1. MgTi2Sn (No. 123): DFT-LDA density of states within about 0.2 eV of the Fermi level 1.062 states/eV per atom, mean Fermi velocity 2.939 10⁵ m/s
2. ScNiC2 (No. 38): SevenNet-l3i5 (machine-learned potential) bulk modulus 164 GPa
3. Cd3ZnTe3S (Pmm2), +1% uniaxial strain along [001]: hybrid DFT (HSE06) lattice constant a 4.392 Å, lattice constant b 8.963 Å, lattice constant c 6.298 Å, density 5.476 g/cm³, mean distance to the nearest neighbour 2.636 Å, shortest distance from S to its first shell of neighbours 2.503 Å
4. InAlO3 (No. 194), at a pressure of 3 GPa: hybrid DFT (HSE06) (remark: without LO-TO splitting) highest zone-center phonon frequency 806 cm⁻¹